{"compound": "dissociation of adsorbed CCHCCHCHCHCO into adsorbed CCHCHCHCCHC and O on Rh(111)", "method": "harmonic transition-state theory on RPBE//rev-vdW-DF2", "log10(k_1/s⁻¹), forward step, T = 200 °C": -4.1, "log10(k_1/s⁻¹), forward step, T = 300 °C": -1.1, "log10(k_1/s⁻¹), forward step, T = 400 °C": 1.0, "base-10 logarithm of the per-site reverse rate constant in s⁻¹ at 300 °C and unit coverages": -1.5}
{"compound": "reaction Hf(N(CH3)2)2* → Hf(CH3NCH2)(N(CH3)2)* + H* on Si-terminated HfSi(210) (axes b < c < a)", "method": "harmonic transition-state theory on RPBE//rev-vdW-DF2", "remark": "the barrier may be too low, as DFT didn't follow the whole path", "log10(k_1/s⁻¹), forward step, T = 200 °C": 6.1, "log10(k_1/s⁻¹), forward step, T = 300 °C": 7.3, "log10(k_1/s⁻¹), forward step, T = 400 °C": 8.1, "base-10 logarithm of the per-site reverse rate constant in s⁻¹ at 300 °C and unit coverages": 7.8}
{"compound": "*CHNH → *HCN + *H on the Si/Ti-terminated Ti₅Si₃(0001) facet", "method": "harmonic transition-state theory on optB88-vdW//rev-vdW-DF2", "remark": "the same calculation in rev-vdW-DF2 missed its lab check on barriers; the program warned about an electronic state", "log10(k_1/s⁻¹), forward step, T = 200 °C": 6.2, "log10(k_1/s⁻¹), forward step, T = 300 °C": 7.5, "log10(k_1/s⁻¹), forward step, T = 400 °C": 8.3}
{"compound": "dissociation of adsorbed BHF into adsorbed BF and H on Mo(110)", "method": "harmonic transition-state theory on optB88-vdW//rev-vdW-DF2", "remark": "the same calculation in rev-vdW-DF2 missed its lab check on barriers", "log10(k_1/s⁻¹), forward step, T = 200 °C": 12.3, "log10(k_1/s⁻¹), forward step, T = 300 °C": 12.4, "log10(k_1/s⁻¹), forward step, T = 400 °C": 12.4, "base-10 logarithm of the per-site reverse rate constant in s⁻¹ at 300 °C and unit coverages": 10.0}
{"compound": "the reaction Al(C2H5)2(dmap)* → Al(C2H5)2* + dmap* on Al/Ni-terminated NiAl(110)", "system": "dmap: 1-dimethylamino-2-propoxide", "method": "harmonic transition-state theory on optB88-vdW//rev-vdW-DF2", "remark": "the same calculation in rev-vdW-DF2 missed its lab check on barriers", "log10(k_1/s⁻¹), forward step, T = 200 °C": 4.5, "log10(k_1/s⁻¹), forward step, T = 300 °C": 6.0, "log10(k_1/s⁻¹), forward step, T = 400 °C": 7.1, "base-10 logarithm of the per-site reverse rate constant in s⁻¹ at 300 °C and unit coverages": 8.9, "log10 of the fraction of gas-phase collisions with the surface that lead to reaction at 300 °C": 0.0}
{"compound": "the reaction ring-C6* → chain-C6* on Al/Ir-terminated IrAl(110)", "system": "chain-C6: a chain of bare carbon atoms, ring-C6: a ring of bare carbon atoms", "method": "harmonic transition-state theory on r2SCAN+rVV10//rev-vdW-DF2", "remark": "the same calculation in rev-vdW-DF2 missed its lab check on barriers", "log10(k_1/s⁻¹), forward step, T = 200 °C": 7.6, "log10(k_1/s⁻¹), forward step, T = 300 °C": 8.6, "log10(k_1/s⁻¹), forward step, T = 400 °C": 9.3, "300 °C reverse rate constant, log10(k/s⁻¹)": -2.5}
{"compound": "the reaction NH2NH* → NHNH* + H* on W(110)", "method": "harmonic transition-state theory on RPBE//rev-vdW-DF2", "log10(k_1/s⁻¹), forward step, T = 200 °C": 4.2, "log10(k_1/s⁻¹), forward step, T = 300 °C": 5.9, "log10(k_1/s⁻¹), forward step, T = 400 °C": 7.0, "base-10 logarithm of the per-site reverse rate constant in s⁻¹ at 300 °C and unit coverages": -2.0}
{"compound": "surface step AlH(CH₃)₂Cl* + Rh(PF₃)₂* → Al(CH₃)₂Cl* + RhH(PF₃)₂* on the Al/Rh-terminated (110) face of RhAl", "method": "harmonic transition-state theory on rev-vdW-DF2", "remark": "this method missed its lab check on barriers; a bond is so stretched that an adsorbate may be little more than its pieces; the barrier may be far too high, as the path may not begin at the reactant's lowest pose; only an estimate, as no saddle converged", "log10 of the forward rate coefficient in s⁻¹ per surface site at 200 °C, for unit coverages of the reactants": -3.2, "log10 of the forward rate coefficient in s⁻¹ per surface site at 300 °C, for unit coverages of the reactants": -0.7, "log10 of the forward rate coefficient in s⁻¹ per surface site at 400 °C, for unit coverages of the reactants": 1.2}
{"compound": "the reaction Ir(Me-amd)(CO)2* → Ir(CO)2* + Me-amd* on Si-terminated IrSi(011) (axes b < a < c)", "system": "Me-amd: N,N'-dimethylacetamidinate", "method": "harmonic transition-state theory on rev-vdW-DF2", "remark": "this method missed its lab check on barriers", "log10(k_1/s⁻¹), forward step, T = 200 °C": 10.3, "log10(k_1/s⁻¹), forward step, T = 300 °C": 10.7, "log10(k_1/s⁻¹), forward step, T = 400 °C": 11.0, "base-10 logarithm of the per-site reverse rate constant in s⁻¹ at 300 °C and unit coverages": 2.0, "log10 of the fraction of gas-phase collisions with the surface that lead to reaction at 300 °C": 0.0}
{"compound": "dissociation of adsorbed Al(C₂H₅)Br into adsorbed AlBr and C₂H₅ on the Al-terminated Al₃Ti(110) surface", "method": "harmonic transition-state theory on rev-vdW-DF2", "remark": "this method missed its lab check on barriers", "log10(k_1/s⁻¹), forward step, T = 200 °C": 7.9, "log10(k_1/s⁻¹), forward step, T = 300 °C": 8.7, "log10(k_1/s⁻¹), forward step, T = 400 °C": 9.2, "base-10 logarithm of the per-site reverse rate constant in s⁻¹ at 300 °C and unit coverages": 12.5}
{"compound": "breakdown of CNH already adsorbed on Si-terminated NiSi₂(111) into NH* and adsorbed C", "method": "harmonic transition-state theory on RPBE//rev-vdW-DF2", "remark": "the surface itself rearranges", "log10(k_1/s⁻¹), forward step, T = 200 °C": -5.2, "log10(k_1/s⁻¹), forward step, T = 300 °C": -2.1, "log10(k_1/s⁻¹), forward step, T = 400 °C": 0.1}
{"compound": "dissociation of adsorbed CH₃CH₂CH₂C into adsorbed CH₃CH₂CHC and H on Ru(0001)", "method": "harmonic transition-state theory on rev-vdW-DF2", "remark": "this method missed its lab check on barriers", "log10(k_1/s⁻¹), forward step, T = 200 °C": 10.7, "log10(k_1/s⁻¹), forward step, T = 300 °C": 11.1, "log10(k_1/s⁻¹), forward step, T = 400 °C": 11.4, "base-10 logarithm of the per-site reverse rate constant in s⁻¹ at 300 °C and unit coverages": 7.9}